compound & space group & system & theory & remark & result \\
\hline
amorphous SiO$_2$ with a surface OH concentration of 4.1 × 10¹⁴ cm⁻² & - & etch step (*O)SiCl3 + Cl2(g) → *OCl + SiCl4(g) (Cl2 breaking the last Si-O back bond; once the site has reacted with 2 HCl), Si site, starting coordination 1 O (1.61 Å) + 3 Cl (2.01, 2.03, 2.04 Å), rupture of the 1.61 Å bond, lateral cell area 1.45 nm² & r2SCAN+rVV10 & one patch of a glass that a learned potential made; one site of one small amorphous model; the surface is metastable, as it has a lower form & energy of the highest occupied state of the initial slab, referenced to vacuum -8.06 eV; lowest unoccupied orbital energy of the initial slab on the absolute vacuum scale -1.65 eV \\
Ta$_3$N$_5$ & Cmcm & Ir atom occupying a Ta lattice site, 8f site, 6-fold N coordination, ⟨d⟩ = 2.09 Å & HSE06 hybrid DFT & spin-orbit coupling matters here, and is left out; less sure for a partly filled d or f shell; a charge may not be stable & trap level E$_t$ − E$_v$ (4+/5+) 0.49 eV; trap depth E$_c$ − E$_t$ (4+/5+) 1.78 eV; trap level E$_t$ − E$_v$ (3+/4+) 0.64 eV; trap depth E$_c$ − E$_t$ (3+/4+) 1.63 eV; trap level E$_t$ − E$_v$ (2+/3+) 0.79 eV; trap depth E$_c$ − E$_t$ (2+/3+) 1.48 eV \\
Ti$_2$N & P4$_2$/mnm & solute Pd atoms, Δμ$_i$ ≤ 0 and vacancy E$_f$ ≥ 0 as the only bounds on the rich limits, no limits from other compounds & optB86b-vdW on r2SCAN geometries & not checked against measurements & Ti-rich equilibrium activation enthalpy of interstitial diffusion, with its most stable site as the zero of energy 1.34 eV; N-rich equilibrium activation enthalpy of interstitial diffusion, with its most stable site as the zero of energy 3.52 eV \\
monoclinic ZrO$_2$ & - & In atom occupying a Zr lattice site, best-case growth conditions for incorporation, μ_In = -2.98 eV and μ_Zr = -9.04 eV with the elemental standard states as zero & r2SCAN with HSE06 band edges & not checked against measurements & E$_f$(q = +1, E$_F$ = E$_{VBM}$) 1.31 eV \\